Task: estimate the r2SCAN meta-GGA result for wurtzite AlN with Mg on 18.8% of the cation sites and compensating vacancies on 6.25% of the N sites (stress-free, one quasi-random Al39Mg9N45 cell, single domain) (remark: the same calculation in r2SCAN+rVV10 missed its lab check).
Answer: piezoelectric coefficient d33 10.5 pm/V, piezoelectric coefficient d31 -3.7 pm/V, piezoelectric coefficient d15 -3.2 pm/V and thin-film piezoelectric coefficient d33,f along c, substrate-clamped 7.50 pm/V

Q: What does a mean-field microkinetic model on rev-vdW-DF2 (worse than guessing on published processes) give for thermal ALD of RuSi on Ru/Si-terminated CsCl-type RuSi(110) from RuF5, then SiH2Cl2 (doses: 10 Pa for 2 s then 100 Pa for 10 s, with 5 s purges) (remark: this model missed its lab check; some by-products' volatility is assumed; saturation is unsure, as dense layers rebuild the surface; by-products leave only because the model's crowding weakens their binding; self-limited growth, off the film's composition; the outcome rests on a by-product's vapour pressure, which is very unsure)?
A: The net Ru GPC at 100 °C is 5.1 atoms/nm² and the net Si GPC at 100 °C is 2.9 atoms/nm².